With DFT-PBEsol, we obtain for the band of the antisymmetric C-H stretch of CH3 bonded to C (4 modes per cell) at the reacting site after the step O-SiMe3* + SiH2(NEt2)2 → O-SiH2(NEt2)* + SiMe3(NEt2) (earlier: SiMe3(NMe2) binds at O-H and loses NMe2 as HNMe2) on α-cristobalite SiO2(101) with 4.9 single silanols per nm² (1.6 nm² cell) (remark: not checked against measurements; the product may have lower forms; rough, from few k-points) an infrared intensity (per cell, summed over both in-plane directions) of 47 km/mol.